{"compound": "α-cristobalite SiO2(101) surface with 4.9 single silanol groups per nm²", "system": "band of the Si-O stretch of OH bonded to Si (mixed with the motion of the slab's own bonds; the lower in wavenumber of 2 such; one mode per cell) at the reacting site before the step O-HfCl3* + H2O2 → O-HfCl2(OOH)* + HCl (earlier: HfCl4 binds at O-H and loses Cl as HCl), 1.6 nm² cell", "method": "r²SCAN+rVV10", "remark": "such values missed their lab check in r2SCAN+rVV10", "harmonic frequency ω [1/cm]": 929, "ν̃_harm with H replaced by ²H [1/cm]": 908}